Computed values

self-trapped holes (a peroxide at charge +2) in amorphous In-Ga-Zn oxide (In:Ga:Zn = 4:2:3) by HISS (remark: a learned potential made the glass; not checked against measurements, and a related check on crystals missed) -> standard deviation over sites at the top of the valence band of the transition level (+2/0) 0.19 eV, standard deviation over sites at the top of the valence band of the transition level above valence band (+2/0) 0.17 eV